DFT results

Nb2RuSi2 (C2/m, #12), neutral vacant niobium site, 30-atom cell, from the pure elements by mBEEF (remark: doubtful: it includes the strain energy of another functional's geometry) => defect formation enthalpy ΔHf 3.18 eV
AgCd2GaO4 (I-42m), (100) surface, 12.8 Å film by DFT-LDA (remark: doubtful: the gap is so narrow that the bands may be crossed or inverted) => theoretical band gap 0.10 eV
MnC2O6 (R-3), sheet, 2 layers by rVV10 => ionization potential 7.76 eV
Sn5Se4 (P21/c), (010) surface, 11.4 Å film by r2SCAN meta-GGA (remark: doubtful: it includes the strain energy of another functional's geometry) => surface energy 0.33 J m-2
Mg2ScZn (I4/mmm), (100) surface, 9.0 Å film by r2SCAN+D3(BJ) => vacuum work function 3.67 eV
Ag5F4Br (I4/m, #87), (100) surface, 7.8 Å film by BEEF-vdW (remark: doubtful: it includes the strain energy of another functional's geometry) => surface energy 0.28 J m-2
ilmenite-type ZnTiO3, substitutional gallium impurity at the zinc site, 1 in 8 by DFT-LDA => net μ_spin per cell 0.995 μ_B, maximum local spin moment 0.144 μ_B
Zr5Se4 (I4/m, #87), (110) surface, 21.9 Å film by r2SCAN+SOC (remark: doubtful: it includes the strain energy of another functional's geometry) => surface energy 0.56 J m-2
CaAuBi2 (P4/nmm, #129) by PET-MAD-S 1.6 (machine-learned potential) (remark: without LO-TO splitting) => top zone-centre optical mode 157 cm-1
InSnCrF6 (P3, #143) by rev-vdW-DF2 => magnetic moment per atom 0.33 μB per atom
Ga2Se2Te (I41md, #109) by PBEsol+D3 => theoretical max. energy gap near EF 1.803 eV, theoretical energy gap between occupied and unoccupied states 1.803 eV
Ti3Al (P63/mmc, #194), (10-10) surface, 14.8 Å film by DFT (PBEsol) => vacuum work function 3.44 eV